Computed values

La8Bi3SbTe4 (space group R-3m, #166) | r2SCAN+rVV10 | absorption of a small sphere in water (400 to 700 nm) 11 μm²/μm³ | absorption of a small sphere in water (700 to 1350 nm) 13 μm²/μm³
Heusler LiNi2Ge (space group Fm-3m) | r2SCAN meta-GGA | absorption of a small sphere in water (400 to 700 nm) 25 μm²/μm³ | absorption of a small sphere in water (700 to 1350 nm) 7.8 μm²/μm³
CuAl (space group C2/m) | r2SCAN meta-GGA | absorption of a small sphere in water (400 to 700 nm) 8.2 μm²/μm³ | absorption of a small sphere in water (700 to 1350 nm) 3.6 μm²/μm³
Ba2In2Bi5 intermetallic (space group P4/mmm, #123) | r2SCAN+rVV10 | absorption of a small sphere in water (400 to 700 nm) 17 μm²/μm³ | absorption of a small sphere in water (700 to 1350 nm) 3.9 μm²/μm³
CuAg8Zn2 (space group C2/m) | r2SCAN meta-GGA | absorption of a small sphere in water (400 to 700 nm) 33 μm²/μm³ | absorption of a small sphere in water (700 to 1350 nm) 0.59 μm²/μm³
Ba3Ag2In9 intermetallic (space group Immm, #71) | r2SCAN meta-GGA | absorption of a small sphere in water (400 to 700 nm) 15 μm²/μm³ | absorption of a small sphere in water (700 to 1350 nm) 4.2 μm²/μm³
Y2CTe (space group R3m) | r2SCAN meta-GGA | absorption of a small sphere in water (400 to 700 nm) 9.0 μm²/μm³ | absorption of a small sphere in water (700 to 1350 nm) 3.4 μm²/μm³
Ag2Sn2Bi intermetallic (space group P4/mbm, #127) | r2SCAN meta-GGA | absorption of a small sphere in water (400 to 700 nm) 8.5 μm²/μm³ | absorption of a small sphere in water (700 to 1350 nm) 1.9 μm²/μm³
lanthanum magnesium germanide La6Mg23Ge (space group Fm-3m, #225) | r2SCAN meta-GGA | absorption of a small sphere in water (400 to 700 nm) 18 μm²/μm³ | absorption of a small sphere in water (700 to 1350 nm) 4.1 μm²/μm³
Mg2PdSn intermetallic (space group P4/mmm, #123) | r2SCAN meta-GGA | absorption of a small sphere in water (400 to 700 nm) 19 μm²/μm³ | absorption of a small sphere in water (700 to 1350 nm) 1.7 μm²/μm³
Hf3ZrMn2 intermetallic (space group P4/mmm, #123) | r2SCAN meta-GGA | absorption of a small sphere in water (400 to 700 nm) 17 μm²/μm³ | absorption of a small sphere in water (700 to 1350 nm) 4.5 μm²/μm³
YAg2Zn2 intermetallic (space group C2/m, #12) | r2SCAN meta-GGA | absorption of a small sphere in water (400 to 700 nm) 17 μm²/μm³ | absorption of a small sphere in water (700 to 1350 nm) 6.0 μm²/μm³
In2GaSn3 intermetallic (space group Cmmm, #65) | r2SCAN meta-GGA | absorption of a small sphere in water (400 to 700 nm) 3.5 μm²/μm³ | absorption of a small sphere in water (700 to 1350 nm) 1.0 μm²/μm³
Pt2CuZn intermetallic (space group Fm-3m, #225) | r2SCAN meta-GGA | absorption of a small sphere in water (400 to 700 nm) 18 μm²/μm³ | absorption of a small sphere in water (700 to 1350 nm) 4.7 μm²/μm³
C15 NaAu2 | r2SCAN meta-GGA | absorption of a small sphere in water (400 to 700 nm) 29 μm²/μm³ | absorption of a small sphere in water (700 to 1350 nm) 3.7 μm²/μm³
CuZnSb2 (space group Amm2) | r2SCAN meta-GGA | absorption of a small sphere in water (400 to 700 nm) 17 μm²/μm³ | absorption of a small sphere in water (700 to 1350 nm) 2.5 μm²/μm³
Sr2Rh5Zn12 (space group R-3m) | r2SCAN meta-GGA | absorption of a small sphere in water (400 to 700 nm) 19 μm²/μm³ | absorption of a small sphere in water (700 to 1350 nm) 5.3 μm²/μm³
thorium iridium germanide ThIr2Ge2 (space group P4/nmm, #129) | r2SCAN meta-GGA | absorption of a small sphere in water (400 to 700 nm) 13 μm²/μm³ | absorption of a small sphere in water (700 to 1350 nm) 5.7 μm²/μm³
VCoAl5 intermetallic (space group P4/mmm, #123) | r2SCAN meta-GGA | absorption of a small sphere in water (400 to 700 nm) 13 μm²/μm³ | absorption of a small sphere in water (700 to 1350 nm) 4.6 μm²/μm³
Mg4Zn3 intermetallic (space group P63/m, #176) | r2SCAN meta-GGA | absorption of a small sphere in water (400 to 700 nm) 5.4 μm²/μm³ | absorption of a small sphere in water (700 to 1350 nm) 1.7 μm²/μm³
Rh5Pt3 intermetallic (space group P4/mmm, #123) | r2SCAN meta-GGA | absorption of a small sphere in water (400 to 700 nm) 7.2 μm²/μm³ | absorption of a small sphere in water (700 to 1350 nm) 1.5 μm²/μm³
HfCoPdGa intermetallic (space group F-43m, #216) | r2SCAN meta-GGA | absorption of a small sphere in water (400 to 700 nm) 13 μm²/μm³ | absorption of a small sphere in water (700 to 1350 nm) 5.6 μm²/μm³
gadolinium manganese copper phosphide Gd2Mn3Cu9P7 (space group P-6, #174) | r2SCAN meta-GGA | absorption of a small sphere in water (400 to 700 nm) 12 μm²/μm³ | absorption of a small sphere in water (700 to 1350 nm) 3.2 μm²/μm³
calcium rhodium gallium boride Ca2Rh5GaB2 (space group P4/mbm, #127) | r2SCAN meta-GGA | absorption of a small sphere in water (400 to 700 nm) 17 μm²/μm³ | absorption of a small sphere in water (700 to 1350 nm) 8.0 μm²/μm³